Calculated properties

Formula & Space group & Functional & avg. NN distance at the Pb site (3 neighbors) [Å] \\
\hline
PbSi$_{6}$C$_{3}$Ge$_{4}$ & Cm & DFT-PBEsol & 2.885 \\
Pb$_{2}$Te$_{5}$ & C2/m & DFT-r2SCAN & 3.035 \\
CdPb2O2Cl2 & C2/m & r2SCAN+rVV10 & 2.328 \\
PdPbS$_{2}$Te & C2/m & r2SCAN+rVV10 & 2.765 \\
La$_{3}$Au$_{2}$Pb$_{4}$ & C2/m & DFT-r2SCAN & 2.930 \\